{"compound": "V3Ba5O12F", "space_group": "#176", "system": "(0001) face", "method": "r²SCAN+rVV10", "χ (semilocal DFT) [eV]": 1.26, "ionization energy (IE) calculated with a semilocal XC functional [eV]": 5.71}